First-principles data

Compound	Space group	Case	Method	Remark	Result
HfO2	Pca21	Si on Hf's site next to Si on Hf's site, charge -1, spin 1/2, about C1 symmetry, nucleus: O with 2 Si at 1.69 to 1.81 Å and 1 Hf at 2.53 Å, 1.69 Å from the atom with the most spin	r²SCAN on HSE06 geometries	this charge is never the stable one; the electron may be partly the host's own; the sign means little, as η is near 1	oxygen-17 quadrupole coupling constant (QCC) -4.95 MHz
pristine aluminum (111) substrate	-	surface Al atom (bonded to 8 Al, and to Sn of the adsorbate; 0.1 Å above the adsorbate-free surface's top heavy atom; one of 2 alike) beside reacted Sn(NMe2)4 (split into C6H18N3Sn (on Al) and C2H6N (on Al)), adsorbed at a surface density of 0.91 × 10¹⁴ per cm²	PBEsol ΔSCF on r²SCAN+rVV10 geometries	its lab check passed, but had no case like this; other products may be lower	Al 2p3/2 core-level binding energy (CLBE, Fermi-level reference, aligned to one measured peak) 72.59 eV; Al 2p3/2 core-level shift with respect to the substrate line -0.05 eV
hydroxylated α-Al2O3(0001), with 15.3 bridging OH per nm²	-	C atom (bonded to H and 2 C; one of 7 alike) of intact adsorbed MgCp2, coverage 0.73 per nm²	HSE06 ΔSCF on r²SCAN+rVV10 geometries	its lab check passed, but had no case like this; partly dissociated, with a bond stretched by over 18%	binding energy Eb of the carbon 1s level with respect to the vacuum level of the surface without adsorbates (calibrated to one measured line) 286.91 eV
2H-aluminum nitride	-	V_Al–Zr_Al center, net charge 0, S = 1 spin state, roughly Cs-symmetric	HSE06	-	combined contribution of all aluminum atoms to the net spin magnetisation 0.02 electrons; combined contribution of all nitrogen atoms to the net spin magnetisation 1.98 electrons; combined contribution of all zirconium atoms to the net spin magnetisation 0.00 electrons
hydroxylated (0001) face of hexagonal-phase La2O3 in a rearranged configuration with OH, after adsorbing 6.7 molecules of HCl per square nanometer	-	surface area of 1.20 nm² per cell	r²SCAN+rVV10	a rebuilt layer, which a real surface needn't reach	mean Bader charge on the unmodified surface, lifted La bonded to 3 added Cl 2.15 e; mean Bader charge after the modification, lifted surface La bonded to 3 Cl of the added atoms 2.19 e; mean d(La–O) of intact back bonds before modification (lifted surface La bearing 3 added Cl) 2.523 angstrom; mean interatomic distance r(La–O) in the modified structure for intact back bonds of outward-displaced surface La coordinated by 3 added Cl 2.500 angstrom
gas-phase electron-impact dissociation of the THF adduct SbCl3(THF) into the ion pair SbCl2(THF)⁺/Cl⁻	-	thf: tetrahydrofuran	r²SCAN-D4//ωB97X-D3(BJ)	not checked against measurements	minimum energy thermochemically required for the reaction at 0 K 6.28 eV
reaction TaI5* → TaI4* + I* on Si-terminated TaSi2(10-12) precovered with 3.9 N(CH3)2 per nm²	-	in-plane cell area 1.53 nm²	harmonic transition-state theory on rev-vdW-DF2	this method missed its lab check on clean surfaces' barriers; an adsorbed state may be short-lived; it may split as it lands; the surface itself rearranges; may be too fast, as any rise to the separated fragments isn't counted	base-10 logarithm of the forward reaction rate constant in s⁻¹ at 200 °C 7.7; base-10 logarithm of the forward reaction rate constant in s⁻¹ at 300 °C 8.5; base-10 logarithm of the forward reaction rate constant in s⁻¹ at 400 °C 9.2
NH3-mediated Ge–Si bond hydrolysis in GeH3–SiH3 (SiGe cluster model) in water	-	reactants plus 3 explicit H2O, etchant conc. 1 M, direct non-adduct route	ωB97M-V/C-PCM//B3LYP-D4	this method missed its lab check; the change with temperature is unreliable; rough, as its top isn't a saddle; ωB97M-V's barriers for Ge and SiGe are far above those from measured etch rates	decadic logarithm of the Eyring–Polanyi rate per bond in s⁻¹ at 80 °C with etchant at 1 mol dm⁻³ -11.7